First-principles data

PBEsol ΔSCF on r2SCAN+rVV10 geometries predicts that a surface Hf atom (bonded to 5 O, and to O of the adsorbate; 1.7 Å below the adsorbate-free surface's top heavy atom) beside intact adsorbed MeOH on bare non-crystalline HfO2 (θ = 0.84 nm⁻²) (remark: its lab check passed, but had no case like this; one small patch, and a learned potential made the glass; its calibration, in a metal, may not carry over; at best metastable, as a reacted form is lower; less sure for a transition metal in a compound) has a Hf 4f7/2 binding energy (referenced to the vacuum level of the adsorbate-free surface, calibrated to one measured line) of 21.95 eV.
ωB97M-V/SMD//B3LYP-D4 gives the first transition state in the aqueous oxidation of the Si-Ge bond of Si(OH)3-GeH3 (a cluster model of SiGe) by H2O2 with NH3 (3 further explicit waters, etchant at 1 mol/L, its parts already together, multistep oxidation; at this point: Si-O forms) a Si-Ge Wiberg bond order (bond to the leaving group) of 0.87, an intrinsic atomic orbital (IAO) charge on the Si center of 1.55 e, an IAO charge q(Ge) of the leaving atom of 0.12 e and a Wiberg bond index (WBI) for the incipient Si–O bond of 0.20.
PBEsol on HSE06 geometries predicts that antisite B on the N sublattice in c-BN (charge +3, spin 1/2, about C1 symmetry, nucleus: B with 4 N at 1.54 to 1.55 Å, 3.53 Å from the atom with the most spin) (remark: this charge is never the stable one) has an a_iso(¹¹B) of 14.9 MHz, a dipolar hyperfine coupling T of ¹¹B (A∥ = a_iso + 2T) of 4.02 MHz, a CQ(¹¹B) of 0.61 MHz and a Voronoi spin population of the atom of 0.030 electrons.
HSE06 hybrid DFT gives interstitial Co in α-Al2O3 in R-3c (charge +1, 2 unpaired electrons) a smallest eigenvalue of the on-site force-constant matrix of Co of 17.1 eV/Å², a middle eigenvalue of the on-site force-constant matrix of Co of 17.1 eV/Å² and an on-site force constant of Co along the stiffest direction of 25.1 eV/Å².
r2SCAN+rVV10 predicts that the band of the symmetric N-C stretch of CH3 bonded to N (one mode per cell) at the reacting site after the step SiMe3(NMe2) → SiMe3* + NMe2* on clean (111) surface of silver (A_cell = 1.2 nm²) (remark: such values missed their lab check in r2SCAN+rVV10; the product may have lower forms) has a harmonic vibrational frequency of 922 cm⁻¹ and a harmonic frequency with H replaced by D of 808 cm⁻¹.
r2SCAN+rVV10//rev-vdW-DF2 predicts that solid Fe(C15H23Si2)2 (C15H23Si2 has SMILES C[Si](C)(C)c1cc([Si](C)(C)C)[c-]2ccccc12) (molecular crystal, space group P21/c, 4 formula units per primitive cell) (remark: the same calculation in rev-vdW-DF2 missed its lab check on differences between like compounds) has an electronic sublimation energy (no vibrational corrections) of 152.9 kJ/mol and a molar enthalpy of sublimation at T = 298 K, taken as the electronic sublimation energy minus 2RT of 148.0 kJ/mol.
r2SCAN meta-GGA predicts that the substitutional Mn-F pair (both on Cu sites) in Cu in Fm-3m (108-site supercell, pair separation 2.01 Å, lattice-site separation 2.53 Å, 4 common host neighbors) has a change in relaxation volume upon pair formation of 0.9 Å3, a maximum displacement d_max of the host atoms of 0.12 Å, a net Bader charge of manganese of 0.86 e, a shortest manganese-copper distance of 2.56 Å, an offset Δr(Mn) from the lattice site of 0.02 Å and a net Bader charge of fluorine of -0.76 e.
RPBE on r2SCAN geometries gives tantalum impurity atoms dissolved in Nb2N in P-31m (chemical-potential range limited by precipitation of the pure elements or by vacancies forming spontaneously, without other compounds as competing phases) (remark: not checked against measurements; a lower, disordered structure isn't counted; this route is in doubt) an activation energy for interstitial diffusion at equilibrium under Nb-rich conditions, referenced to the most stable site of 8.33 eV and an activation energy for interstitial diffusion at equilibrium under N-rich conditions, referenced to the most stable site of 9.55 eV.
G0W0@ωB97X-D3(BJ)//ωB97X-D3(BJ) predicts that gaseous Mo(MeCp)2 (name: bis(methylcyclopentadienyl)molybdenum) (remark: not checked against measurements) has an IE of occupied level 13, numbered from the top with degenerate levels merged of 13.1 eV, an IE of occupied level 14, numbered from the top with degenerate levels merged of 13.2 eV, an IE of occupied level 15, numbered from the top with degenerate levels merged of 13.4 eV, an IE of occupied level 16, numbered from the top with degenerate levels merged of 13.6 eV, an IE of occupied level 17, numbered from the top with degenerate levels merged of 14.5 eV and an IE of occupied level 18, numbered from the top with degenerate levels merged of 14.5 eV.
r2SCAN+rVV10 gives an I atom (bonded to Ge of the surface; one of 2 alike) of reacted SiI4 (split into I2Si (on Ge) and 2 × I (on Ge)) on bare Ge(100) p(2×2) surface with tilted dimers (θ = 0.78 nm⁻²) (remark: other products may be lower) an I–Ge bond length to the surface of 2.59 Å and a z coordinate relative to the highest non-hydrogen atom of the slab without adsorbate of 1.8 Å.
HSE06 on r2SCAN geometries predicts that Si-site Mn impurity at the 90-degree Shockley partial dislocation in Si in Fd-3m (Burgers vector 1/6⟨112⟩, line along ⟨110⟩, glide plane (111), core structure: glide set, with the double-period reconstruction, one defect per 15.4 Å of line) (remark: the same calculation in r2SCAN missed its lab check) has an Eb to the dislocation (Eb > 0 attractive), EF at midgap, q_core = -1, q_bulk = 0 of 1.21 eV, an Eb to the dislocation (q = 0, Eb > 0 attractive) of 1.08 eV and an Eb to the dislocation (q = -1, Eb > 0 attractive) of 1.25 eV.
DFT (PBEsol) gives zinc blende BeO doped with 16.7% Mg on the cation sites (0 GPa, Be40Mg8O48 quasirandom supercell, single configuration) (remark: not checked against measurements) a unit-cell parameter a of 3.928 Å.
r2SCAN+rVV10 predicts that Zn-doped polar orthorhombic Hf0.5Zr0.5O2 (Pca2₁) with Zn on 3.12% of cation sites and charge-compensating vacancies on 1.56% of O sites ((001) film, -2% biaxial strain, one Zr16Hf15ZnO63 SQS) has an average bond length lav of Hf of 2.113 Å.
PBE0-D3(BJ)//ωB97X-D3(BJ) predicts that the gas-phase dissociative electron attachment e⁻ + LaCp2(SH) → LaCp(SH)⁻ + Cp (remark: not checked against measurements) has a reaction threshold energy from thermochemistry at 0 K of 3.53 eV.
r2SCAN+rVV10 predicts that rock-salt AlN co-doped with 12.5 at.% In and 12.5 at.% Gd (cation basis) (0 GPa, Al36In6Gd6N48 quasirandom supercell, single configuration) has a unit-cell volume per cation site of 19.79 Å3.
PBEsol + Boltzmann transport gives YCoGe2 in Cmcm (remark: the same calculation in r2SCAN missed its lab check) an electrical resistivity due to phonon scattering at 295 K, current along a of 17.8 μΩ-cm, a ρb(295 K), phonon-limited of 59.9 μΩ-cm, an electrical resistivity due to phonon scattering at 295 K, current along c of 14.2 μΩ-cm and a direction-averaged phonon-limited resistivity at 295 K of 20.9 μΩ-cm.